hybrid DFT (HSE06) predicts that MgSc<sub>2</sub>O<sub>4</sub> (Imma) has a mean electron mass of 0.94 m_e.

DFT (r2SCAN) gives Sr<sub>2</sub>GaBiO<sub>6</sub> (C2/m) a mean electron mass of 0.45 m_e.

rVV10 predicts that AsSeBr (P21/m) has a mean electron mass of 0.22 m_e.

rev-vdW-DF2 gives ordered Sc<sub>0.375</sub>In<sub>0.375</sub>Ga<sub>0.25</sub>N (P2/m) a mean electron mass of 0.20 m_e.

DFT (r2SCAN) gives Pb<sub>4</sub>SnSe<sub>3</sub>Te<sub>2</sub> (R3m) a mean electron mass of 0.19 m_e.

DFT (LDA) gives SnHg<sub>3</sub>S<sub>4</sub> (P-43m) a mean electron mass of 0.29 m_e.

rVV10 predicts that SnPt2S4Se2 (P3m1) (remark: doubtful: the gap is so narrow that the bands may be inverted) has a mean electron mass of 0.50 m_e.

DFT (LDA) predicts that Pb<sub>2</sub>Sn<sub>2</sub>CdTe<sub>5</sub> (P3m1) (remark: doubtful) has a mean electron mass of 0.17 m_e.